Calculated properties

Ni in place of Co at the interface of CoSi2(111) on Si(111), type B, 1.95×10¹⁴ per cm² | DFT-r2SCAN (remark: the contact is strongly strained; an idealized interface; this method failed its lab check) | E_seg (relative to bulk CoSi2) 0.53 eV
Si0.5Ge0.5/Si(111) heterostructure with an interfacial Ge or Si atom replaced by In, 1.95×10¹⁴ atoms/cm² | DFT-r2SCAN (remark: the alloy is an ordered stand-in) | segregation energy from bulk Si -0.23 eV | E_seg (relative to bulk Si0.5Ge0.5) 0.04 eV | energy to move the dopant from the silicon interior to the Si0.5Ge0.5 interior -0.27 eV
B in place of Si at the interface of C54-TiSi2(111) on Si(001), 1.12×10¹⁴ per cm² | DFT-r2SCAN (remark: another sort of site lies lower; the reference site may not be converged; a lone dopant may differ; an idealized interface; this method failed its lab check) | segregation energy from bulk Si -1.24 eV | ΔE_seg from C54-TiSi2 -1.90 eV | E_bulk(C54-TiSi2) − E_bulk(Si) of the dopant 0.66 eV
(100)-oriented NiSi contact on (111)-oriented silicon, with germanium substituted for silicon at the interface, 0.65×10¹⁴ atoms/cm² | DFT-r2SCAN (remark: the contact is strongly strained; an idealized interface; this method failed its lab check) | segregation energy from bulk Si -0.01 eV | E_seg (relative to bulk NiSi) -0.44 eV
substitutional Ru on the Ni site at the NiGe(001)/Ge(001) interface, 1.03×10¹⁴ atoms/cm² | DFT-r2SCAN (remark: the contact is strongly strained; an idealized interface; this method failed its lab check) | E_seg (relative to bulk NiGe) -0.27 eV
As in place of Si at the interface of C49-TiSi2(010) on Si(001), 0.84×10¹⁴ per cm² | DFT-r2SCAN (remark: the contact is strongly strained; the reference site may not be converged; an idealized interface; this method failed its lab check) | segregation energy from bulk Si -1.40 eV | difference in dopant formation energy, interface minus bulk C49-TiSi2 -1.38 eV
oxygen interstitial at the PtSi(001)/Si(001) interface, 0.84×10¹⁴ atoms/cm² | DFT-HSE06 (remark: another sort of site lies lower; an idealized interface; the same calculation in r2SCAN failed its lab check) | segregation energy from bulk Si -1.11 eV | E_seg (relative to bulk PtSi) -2.87 eV | energy to move the dopant from the silicon interior to the PtSi interior 1.76 eV | Schottky barrier height change for electrons relative to the clean interface 0.05 eV
antimony impurity on the Si site at a graded Si(110)/SiO2 interface, 1.59×10¹⁴ atoms/cm² | DFT-r2SCAN (remark: another sort of site lies lower; a nearly equal site gives another shift; an idealized interface; this method failed its lab check) | segregation energy from bulk Si -0.10 eV
substitutional Mg on the Ge site at the GaAs/Ge(110) interface, 1.46×10¹⁴ atoms/cm² | DFT-r2SCAN | segregation energy from bulk Ge -0.39 eV
interstitial O at the C49-TiSi2(021)/Si(110) interface, 1.19×10¹⁴ atoms/cm² | DFT-r2SCAN (remark: another sort of site lies lower; the contact is strongly strained; an idealized interface; this method failed its lab check) | segregation energy from bulk Si -1.63 eV | difference in dopant formation energy, interface minus bulk C49-TiSi2 -3.41 eV | transfer energy of the impurity from bulk Si to bulk C49-TiSi2 1.78 eV
Te in place of Si at the interface of NiSi(010) on Si(001), 1.69×10¹⁴ per cm² | DFT-r2SCAN (remark: a nearly equal site gives another shift; a lone dopant may differ; an idealized interface; this method failed its lab check) | segregation energy from bulk Si -1.24 eV | E_seg (relative to bulk NiSi) -1.51 eV | energy to move the dopant from the silicon interior to the NiSi interior 0.27 eV | Schottky barrier height change for electrons relative to the clean interface -0.27 eV
(111)-oriented TiSi contact on (001)-oriented silicon, with germanium substituted for silicon at the interface, 1.12×10¹⁴ atoms/cm² | DFT-r2SCAN (remark: an idealized interface; this method failed its lab check) | segregation energy from bulk Si -0.12 eV | E_seg (relative to bulk TiSi) -0.45 eV | energy to move the dopant from the silicon interior to the TiSi interior 0.33 eV | Schottky barrier height change for electrons relative to the clean interface -0.01 eV
(001)-oriented TiSi contact on (111)-oriented silicon, with indium substituted for silicon at the interface, 1.95×10¹⁴ atoms/cm² | DFT-HSE06 (remark: a nearly equal site gives another shift; the contact is strongly strained; an idealized interface; the same calculation in r2SCAN failed its lab check) | segregation energy from bulk Si -1.03 eV | E_seg (relative to bulk TiSi) -1.00 eV | energy to move the dopant from the silicon interior to the TiSi interior -0.04 eV
Ge in place of Si at the interface of Y3Si5(0001) on Si(111), 0.65×10¹⁴ per cm² | DFT-r2SCAN (remark: an idealized interface; this method failed its lab check) | segregation energy from bulk Si -0.15 eV | E_seg (relative to bulk Y3Si5) -0.01 eV | Schottky barrier height change for electrons relative to the clean interface 0.00 eV
Al_Si at the CoSi2(110)/Si(110) interface, 0.8×10¹⁴ atoms/cm² | DFT-r2SCAN (remark: the contact is strongly strained; the reference site may not be converged; an idealized interface; this method failed its lab check) | segregation energy from bulk Si -1.22 eV | E_seg (relative to bulk CoSi2) -0.34 eV
Se in place of Si at the interface of TiSi(001) on Si(111), 0.49×10¹⁴ per cm² | DFT-r2SCAN (remark: the contact is strongly strained; an idealized interface; this method failed its lab check) | segregation energy from bulk Si -2.08 eV | E_seg (relative to bulk TiSi) -1.09 eV
substitutional Te on the Si site at the GaP/Si(001) interface, 1.69×10¹⁴ atoms/cm² | DFT-r2SCAN | segregation energy from bulk Si -0.23 eV
substitutional Pd on the Ni site at the NiSi2(110)/Si(110) interface, 1.59×10¹⁴ atoms/cm² | DFT-HSE06 (remark: another sort of site lies lower; an idealized interface; the same calculation in r2SCAN failed its lab check) | E_seg (relative to bulk NiSi2) -0.28 eV | Schottky barrier height change for electrons relative to the clean interface 0.02 eV
C substituting for N at the ZrB2(0001)/GaN(0001) interface, 2.85×10¹⁴ atoms/cm² | DFT-HSE06 (remark: the reference site may not be converged; a lone dopant may differ; an idealized interface; the same calculation in r2SCAN failed its lab check on Si and Ge) | E_seg (relative to bulk GaN) -1.35 eV
As in place of Si at the interface of HfSi2(010) on Si(001), 1.69×10¹⁴ per cm² | DFT-r2SCAN (remark: the contact is strongly strained; an idealized interface; this method failed its lab check) | segregation energy from bulk Si -0.67 eV | E_seg (relative to bulk HfSi2) 0.03 eV | energy to move the dopant from the silicon interior to the HfSi2 interior -0.70 eV
As in place of Si at the interface of TiSi(001) on Si(111), 1.95×10¹⁴ per cm² | DFT-r2SCAN (remark: the contact is strongly strained; an idealized interface; this method failed its lab check) | segregation energy from bulk Si -1.10 eV | E_seg (relative to bulk TiSi) -0.71 eV | energy to move the dopant from the silicon interior to the TiSi interior -0.39 eV
germanium incorporated on aluminum, gallium or indium sites at the interface between In0.5Al0.5P and the In0.5Ga0.5P(001) substrate, 1.55×10¹⁴ atoms/cm² | DFT-HSE06 | E_seg (relative to bulk In0.5Ga0.5P) 0.00 eV | E_seg (relative to bulk In0.5Al0.5P) -0.01 eV | partition energy in In0.5Al0.5P relative to In0.5Ga0.5P 0.01 eV
P in place of Si at the interface of SiO2 on Si(001), rough model, 1.69×10¹⁴ per cm² | DFT-HSE06 (remark: another sort of site lies lower; a nearly equal site gives another shift; an idealized interface; this method failed its lab check) | segregation energy from bulk Si -0.10 eV
In_Ge or In_Si at the interface between Si and the Si0.75Ge0.25(001) substrate, 0.83×10¹⁴ atoms/cm² | DFT-r2SCAN (remark: the alloy is an ordered stand-in) | E_seg (relative to bulk Si0.75Ge0.25) 0.02 eV | segregation energy from bulk Si -0.10 eV